First-principles data

compound; system; functional; remark; result
amorphous HfO₂ with 6.7×10¹⁴ OH/cm²; "reaction O-H* + HfCpCl3 → O-Hf(C5H5)Cl2* + HCl (HfCpCl3 = trichloro(cyclopentadienyl)hafnium) at a full inhibitor layer of butanethiol (bound by BuSH + OH* → C4H9S* + H2O; 3.3 per nm²), 1.19 nm² slab cell, gas phase at 10 Pa"; transition-state theory on HSE06-D3(BJ)//r²SCAN+rVV10; "not checked against measurements; from a constrained structure, not a true saddle; one patch of a glass that a learned potential made; with estimated vibrations"; "common logarithm of the net per-site reaction rate in s⁻¹ at 150 °C, competition from other reactions ignored -1.4; common logarithm of the net per-site reaction rate in s⁻¹ at 250 °C, competition from other reactions ignored 0.8; common logarithm of the net per-site reaction rate in s⁻¹ at 350 °C, competition from other reactions ignored 0.4"
methylated amorphous SiO2 (a model of SiOCH), with 2.8 Si-CH3 and 1.4 OH per nm², carrying the product of Mo(CO)6 → Mo(CO)5* + CO; H2 adsorbed, 1.45 nm² slab cell, gas phase at 10 Pa; transition-state theory on ωB97M-V//r²SCAN+rVV10; "not checked against measurements; one patch of a glass that a learned potential made; the slab may have a lower form"; log10 of the equilibrium site occupancy (fraction of sites) by the intact molecule at 250 °C, neglecting reactions -7.1
clean Cu(111); "reaction Ru(tmm)(CO)3 → Ru(tmm)(CO)2* + CO* (Ru(tmm)(CO)3 = tricarbonyl(trimethylenemethane)ruthenium) at a full inhibitor layer of p-toluidine (bound by toluidine → C7H8N* + ½ H2; 4.0 per nm²), less one molecule per cell,, lateral cell area: 1.48 nm²"; r²SCAN+rVV10; the inhibitors move aside, over an unknown barrier; "partial charge of the reacting Cu atom at the transition state from Bader analysis 0.12 e; partial charge of the reacting Ru atom at the transition state from Bader analysis 0.73 e; partial charge of the reacting C atom at the transition state from Bader analysis 0.72 e"
clean W(110); "H2O adsorbed on a full inhibitor layer of butanethiol (bound by BuSH → C4H9S* + ½ H2; 6.1 per nm²), 1.48 nm² slab cell, gas phase at 10 Pa"; transition-state theory on r²SCAN+rVV10; "this method missed its lab check on layers' densities and losses; includes a rearrangement of the surface"; log10 of the equilibrium site occupancy (fraction of sites) by the intact molecule at 250 °C, neglecting reactions -11.9